Computed values

crystal & symmetry & functional & bulk modulus [GPa] \\
\hline
NaBaAgSnS$_4$ & I$\bar{4}$, #82 & PBEsol & 40 \\